Compound; Space group; Case; Functional; Remark; Result
C; Fd3̄m; H in an interstitial position paired with a vacancy, charge -1, spin 1, about C3v symmetry, nucleus: C with 4 C at 1.53 to 1.54 Å, 2.43 Å from the atom with the most spin, mean of 3 alike; DD-PBE0 on HSE06 geometries; -; "carbon-13 contact hyperfine coupling 13.0 MHz; dipolar ¹³C hyperfine coupling constant T (A∥ = a_iso + 2T) 1.83 MHz; local spin population from Voronoi analysis 0.027 electrons"
4H-SiC; -; Fe in an interstitial position, 4H polytype, charge -1, spin 1/2, about C1 symmetry, nucleus: C with 4 Si at 1.78 to 1.94 Å and 1 Fe at 2.02 Å, 2.02 Å from the atom with the most spin; r²SCAN on HSE06 geometries; in a test radical the isotropic part was over 25% off the all-electron value; "carbon-13 contact hyperfine coupling -6.64 MHz; dipolar ¹³C hyperfine coupling constant T (A∥ = a_iso + 2T) 2.45 MHz"